Simulation summary

SCAN predicts that a MnP-type PtGe(0 1 0) slab (t_film = 7.4 Å) has an electron work function of 4.92 eV.
DFT (LDA) gives tetragonal N3 P1 Ta2 Ti2 (space group I4/mmm, No. 139) a mean atomic volume of 11.0 Å^3/atom.
PET-MAD-S 1.6 (machine-learned potential) gives a neutral Ta vacancy in TaGe2 (space group P3212) (27-atom cell, Ta-rich) a ΔEf of 2.23 eV.
DFT-PBEsol gives a monoclinic Ge2 N4 Si1(0 1 0) slab (space group P21/m, No. 11) (t_film = 4.5 Å) a mean nearest-neighbour distance of 1.733 angstrom, a film thickness (nucleus to nucleus) of 3.743 angstrom and a shortest interatomic distance of 1.624 angstrom.
SevenNet-0 (machine-learned potential) predicts that InBi2GaO6 (space group R3) has an elastic stiffness c44 of 36.73 GPa, a largest normal-mode wavenumber at the simulation cell's Brillouin-zone center of 603.5 1/cm, an In3GaO6–Bi3GaO6 mixing energy (R3 endmembers as reference) of -32.57 meV/atom, a Poisson's ratio (Hill) of 0.326, a speed of sound (longitudinal, polycrystalline) of 4.152 km s⁻¹ and a vt (polycrystal) of 2.110 km s⁻¹.
PBE+D3 gives a rhombohedral ordered Cd0.5Hg0.5Se0.5Te0.5(11-20) slab (space group R3m, No. 160) (t_film = 8.9 Å) an IP of 5.17 eV.
DFT-PBE predicts that a neutral C interstitial in 3C-SiC (space group F-43m) (54-atom cell) (remark: doubtful: the moment doesn't fit the electron count, so bands are partly filled on this k-mesh) has a net spin magnetic moment per cell of 0.963 Bohr magnetons and a maximum local spin moment of 0.294 Bohr magnetons.
PBE+D3(BJ) gives a freestanding sheet of trigonal ordered Hf0.25Zr0.75Se2 (space group P-3m1, No. 164) (3L) a CBM depth below vacuum of 5.24 eV.
PET-OMAD-S (machine-learned potential) gives a neutral S vacancy (6-fold site) in Ti2OSSe (space group P-6m2) (30-atom cell, from the pure elements) (remark: doubtful: it includes the strain energy of another functional's geometry) a ΔEf of 4.29 eV.
DFT (LDA) predicts that the (10-10) surface of wurtzite MgTe (space group P63mc) (15.8 Å film) has a CBM depth below vacuum of 3.60 eV.
DFT-r2SCAN gives a sheet of W2S3Se (space group Cm) (2 layers) (remark: doubtful) a CBM depth below vacuum of 3.58 eV.
DFT-PBEsol predicts that orthorhombic ordered TiSi0.5Ge0.5O4 (space group Immm, No. 71) has a conduction-band effective mass of 0.66 m_0.
rev-vdW-DF2 predicts that a sheet of YCl (space group R-3m) (2 layers) has an energy of cleavage of 0.23 J m⁻².
DFT-PBE gives a sheet of Ni2Cl3Br (space group C2/m) (2 layers) an IP of 6.39 eV.
HSEsol predicts that a tantalum substitutional on zirconium (Ta_Zr) in tetragonal ordered Hf0.5Zr0.25Ti0.25O2 (space group P-42m, No. 111) (sublattice concentration 1/4) has a theoretical widest band gap in the vicinity of the Fermi level of 4.046 eV, a theoretical energy separation between the highest filled and lowest empty states of 0.847 eV, a net spin magnetic moment per cell of 1 Bohr magnetons and a maximum local spin moment of 0.360 Bohr magnetons.
DFT (LDA) predicts that a neutral sulfur-on-tin antisite defect (S_Sn) (site 3 of 3) in triclinic ordered SnS1.5Se0.5 (space group P-1, No. 2) (pure-element reservoirs, 24-atom supercell) (remark: doubtful) has a ΔEf of 2.35 eV.
DFT (LDA) predicts that orthorhombic Ni5 Pt1 (space group Pmmm, No. 47) (remark: doubtful: it includes the strain energy of another functional's geometry) has an enthalpy of formation of 0.06 eV/atom.
PET-MAD-S 1.6 (machine-learned potential) gives the (11-20) surface of Au6Cu (space group R-3m) (5.8 Å film) a specific surface energy of 1.11 J m⁻².
r²SCAN+D3(BJ)+SOC gives a beta-Sn3N4(0001) slab (t_film = 3.4 Å) (remark: doubtful: it includes the strain energy of another functional's geometry) a specific surface energy of 1.11 J m⁻².
DFT-PBE gives an orthorhombic Mo2 W1(0 0 1) slab (space group Fmmm, No. 69) (t_film = 19.9 Å) (remark: doubtful: it includes the strain energy of another functional's geometry) a specific surface energy of 2.84 J m⁻².
DFT (LDA) gives a molybdenum substitutional on ruthenium (Mo_Ru) in orthorhombic Cu1 Ga4 Ru1 (space group Pmmm, No. 47) (sublattice concentration 1/4) a substitution energy E_sub of 1.34 eV.
DFT-PBE gives an aluminum substitutional on beryllium (Al_Be) (4-fold site) in orthorhombic Be2 Ca1 Ge2 (space group Cmme, No. 67) (sublattice concentration 1/12) a cell parameter a of 5.777 angstrom, a lattice constant b of 5.751 angstrom, a c-axis lattice parameter of 9.942 angstrom, an average nearest-neighbor distance at the 4-coordinate dopant site of 2.525 angstrom and a change in cell volume per atom of 2.252 %.
DFT-PBEsol gives PtNiGeSi (space group Pmc21) an average DOS within approximately ±0.2 eV of the Fermi level of 0.255 states/eV per atom.
DFT-PBE gives hexagonal Cr1 Se1 (space group P63/mmc, No. 194) (remark: not the ground state) a magnetization M of 1.78 μ_B/atom.
DFT-PBE predicts that a WC-type MoC(11-20) slab (t_film = 4.4 Å) has a specific surface energy of 3.36 J m⁻².
PBE0 gives monoclinic ordered Mg0.5Cd0.5Cl2 (space group C2/m, No. 12) a theoretical VBM–CBM gap of 6.08 eV.
PBE+D4 gives a sheet of Al2BN3 a CBM depth below vacuum of 1.91 eV.
PBE+D3(BJ) predicts that a sphalerite-type CdSe(1 1 0) slab (t_film = 10.8 Å) has a theoretical minimum direct energy gap of 1.289 eV. Experimentally, bulk CdSe (sphalerite, F-43m) has a band gap of 1.7 eV (300 K, direct).
PBE0@PBE predicts that an orthorhombic Hf1 Mo1 O5(1 0 0) slab (space group Pmn21, No. 31) (t_film = 5.7 Å) has a theoretical minimum direct energy gap of 4.972 eV.
MS2 gives orthorhombic C3 Ge2 Si5 (space group Imm2, No. 44) an average DOS within approximately ±0.4 eV of the Fermi level of 0.145 states/eV per atom.
vdW-DF-cx predicts that a monoclinic ordered Al0.75In0.25N(0 1 0) slab (space group Cm, No. 8) (t_film = 6.4 Å) has a CBM depth below vacuum of 3.74 eV.
WC gives a sheet of Sb2Te3 (space group R-3m) (3 layers) a CBM depth below vacuum of 4.38 eV.